Task: estimate the DFT-r2SCAN result for interstitial fluorine diffusion in orthorhombic Mo<sub>2</sub>C (Pbcn, No. 60) (at the top of the highest barrier on the 3D diffusion pathway, 4 Mo and 3 C neighboring F).
Answer: QTAIM atomic charge q(F) -0.78 e and QTAIM atomic basin volume of F 7.6 Å3

Task: estimate the DFT-r2SCAN result for Y on Ca's site next to interstitial F in CaF2 (Fm-3m) (charge 0, atom: F with 3 Ca at 2.26 to 2.41 Å, 1 Y at 2.28 Å and 1 F at 2.41 Å, 2.3 Å from the defect).
Answer: QTAIM atomic charge of F in the ground state -0.83 e and F Bader charge variation ΔQ with respect to the perfect lattice 0.02 e